Computed values

Calculations on one Zr atom on suspended single-layer 1H-WS2 with a pair of neighbouring V_S in the upper face with RPBE on r2SCAN+rVV10 geometries (remark: not checked against measurements; from below, a trap on the path costs more to leave) yield an energy barrier for penetration through the sheet from above, measured from the landing site of 5.03 eV and an Eb(bottom→top) through the sheet, referenced to the landing site of 1.89 eV. Calculations on Pca2₁ Hf0.5Zr0.5O2 with 12.5% Ga on cation sites, compensated by vacancies on 3.12% of O sites ((111) film at 0% biaxial strain, one quasi-random Hf14Zr14Ga4O62 cell, uniform polarization reversal with oxygen crossing the cation planes, through Pbcm) with r2SCAN meta-GGA (remark: not checked against measurements; includes an atom's hop to another site) yield an activation barrier for ferroelectric switching of 148.4 meV per formula unit, an energy of the switched state relative to the initial state, with the dopant sites unchanged of 17.7 meV per formula unit and a spontaneous polarization Ps (half the switched charge along c) of 77.1 μC cm⁻². With binary-encounter-Bethe (BEB) theory on G0W0 levels//ωB97X-D3(BJ), we obtain for gaseous MoMeF (name: fluoro(methyl)molybdenum) (remark: not checked against measurements) a total electron ionization (EI) cross-section maximum of 10.5 Å² and an electron energy at the ionization cross section maximum of 77 eV. With DFT (PBEsol), we obtain for randomly placed Cl atoms on Si sites in NiSi (Pnma) (12.0 per 100 lattice sites, or 24% of the Si sites) (remark: a cell changed shape, which a film might not allow) a theoretical density of 5.78 g/cc and a relative volume difference from the pristine crystal with the same number of sites (uncertain by 0.5 percentage points or more) of 7.6 %. With LAK on r2SCAN geometries, we obtain for an O atom (bonded to 3 Ga; 2.87 Å from the defect) at interstitial H (charge -1; as a hydroxyl; nearest metals Ga at 2.4 Å, Ga at 2.5 Å, Ga at 2.8 Å, Ga at 3.0 Å and Ga at 3.2 Å) in amorphous GaZnO_x (Ga/Zn = 5/1) (remark: such values missed their lab check; a learned potential made the glass; metals trap two of the electrons; includes a lasting rearrangement of the glass) a C_Q (e²qQ/h) of ¹⁷O of 5.36 MHz. With DFT (PBEsol), we obtain for molybdenum substituting for aluminum at the Σ3 (112)[1-10] symmetric tilt grain boundary in L1_2 Al3Sc (one solute atom per 1.64 nm²) (remark: not checked against measurements; the solute relaxes over 1 Å off that site) an E_seg at the most stable segregation site, relative to a substitutional site in bulk Al3Sc (negative if bound) of -0.62 eV. Calculations on C substituting for Si close to the interface between Al2O3 and 4H-SiC(0001) (1.0 Å into the 4H-SiC from interface 1, the Si face, (0001), of 4H-SiC against Al2O3, at a site bonded to 3 C + 1 O) with HISS (remark: one site in one model; a metastable level in HSE06; includes a wider rearrangement of the stack; not converged with the cell's size; an unsure charge correction; the same calculation in HSE06 missed its lab check) yield a trap energy ET − EV for the -1/-2 transition, with EV of 4H-SiC of 1.99 eV. Calculations on sulfur on a lattice site adjacent to tellurium on a lattice site (SSi–TeSi) in diamond cubic Si (No. 227) (net spin 1 μB at charge +1 and 0 μB at charge 0) with HSE06 hybrid DFT (remark: depends on the cell's size) yield an offset ΔQ of the potential energy curve minima for charge states +1 and 0 of 0.47 amu^½ Å and a maximum displacement of any atom between the q = +1 and q = 0 geometries of 0.03 Å. Calculations on the step from cyclo[C(CH3)CH(O)CHCHCH]* and O* (initial state) to cyclo[C(CH3)CH(O)CHCCH]* and OH* (final state) on the Ir(100) facet with harmonic transition-state theory on r2SCAN+rVV10//rev-vdW-DF2 (remark: the same calculation in rev-vdW-DF2 missed its lab check on barriers; the barrier may be too low, as DFT didn't follow the whole path) yield a lg(kf/s⁻¹) at 200 °C, site-normalised, unit coverages of -0.4, a lg(kf/s⁻¹) at 300 °C, site-normalised, unit coverages of 1.9, a lg(kf/s⁻¹) at 400 °C, site-normalised, unit coverages of 3.5 and a lg(k_rev/s⁻¹) at 300 °C, site-normalised, unit coverages of 3.1. With r2SCAN + one-dimensional multiphonon theory with HSE06 coupling, we obtain for carbon replacing oxygen adjacent to silicon replacing hafnium (CO–SiHf) in monoclinic HfO2 (No. 14) (on the O site with 3 Hf neighbours at a mean 2.08 Å, net spin 1 μB at charge +3 and 0 μB at charge +2) (remark: it has rearranged away from the named sites; the host also self-traps holes; the repulsion is overstated; such values missed their lab check badly, and real capture can be far faster) a σp (direct multiphonon, 300 K, q = +2) of 5.4e-21 cm². Calculations on the dissociation of adsorbed SiCl4 into adsorbed SiCl3 and Cl on N-covered, Si-terminated tetragonal WSi2(112) (7.2 N nm⁻²) (1.24 nm² cell) with harmonic transition-state theory on rev-vdW-DF2 (remark: this method missed its lab check on clean surfaces' barriers; the surface itself rearranges; the barrier may be too high, as the path starts above the reactants' lowest state; the saddle has no imaginary mode on a rigid slab; the layer rearranges into a higher form than its reference, and a lower one may exist) yield a log10 of the rate constant of the forward reaction in s⁻¹ at 200 °C of -1.8, a log10 of the rate constant of the forward reaction in s⁻¹ at 300 °C of 0.7, a log10 of the rate constant of the forward reaction in s⁻¹ at 400 °C of 2.4 and a lg(k_rev/s⁻¹) at 300 °C, site-normalised, unit coverages of -10.0. With r2SCAN+rVV10, we obtain for the band of the O-H stretch of weakly hydrogen-bonded OH bonded to Si (the higher in wavenumber of 2 such; 2 modes per cell) at the reacting site before the step O-H* + Mo(NMe2)4 → O-Mo(NMe2)3* + HNMe2 on α-cristobalite SiO2(101) with 4.9 single silanols per nm² (1.6 nm² cell) (remark: not checked against measurements) an absolute IR intensity A per cell (E-field perpendicular to the surface) of 7.8 km/mol. Calculations on an added Pb atom in a-SiN:H (H content 20 at.%) (charge +1, Fermi level at mid-gap, mean over cells' lowest sites) with r2SCAN+rVV10 on r2SCAN geometries (remark: not checked against measurements; the glass is a bond-switching model; the guest binds to a flaw of the glass in some cells) yield a formation energy in the Pb-rich limit (bulk Pb reference) of 1.86 eV and an insertion energy relative to an isolated Pb atom of -1.24 eV. With one-shot HSE06 on r2SCAN+rVV10 orbitals and geometries, we obtain for an unsupported (-111) nanosheet comprising 6 cationic layers of m-ZrO2 (P21/c) (2×1 cell, bare, doped with 2 La for Zr and 1 O vacancy per 89 Å² cell, dopants in the middle layers) (remark: not checked against measurements) a solution energy (hexagonal La2O3 consumed, monoclinic ZrO2 formed) of 0.959 eV per La. With r2SCAN meta-GGA, we obtain for indium replacing gallium adjacent to a native nitrogen interstitial (In_Ga–N_i) in wurtzite GaN (No. 186) (net spin 1 μB at charge 0 and 0 μB at charge -1) (remark: the pair isn't bound at some charges; this method missed its lab check) a transition level ε(0/-) measured from the VBM of 2.07 eV and a transition level ε(0/-) measured down from the CBM of 0.29 eV. With r2SCAN+rVV10//rev-vdW-DF2, we obtain for the reaction acac* → CH3C(O)CHC(CH2)O* + H* on Al/Cu-terminated θ-CuAl2(101) (acac: acetylacetonate) (remark: not checked against measurements) a reaction energy E_rxn, non-interacting separate adsorbates of 0.02 eV.